Crystal & Space group & System & Theory & Conduction band minimum below the vacuum level [eV] \\
\hline
monoclinic strontium copper iridium oxide (Sr$_3$CuIrO$_6$) & C2/c, no. 15 & (11-1) slab, top layer Sr, then Sr and 2 O, from the bulk band edges & HSE06 hybrid DFT & 1.45 \\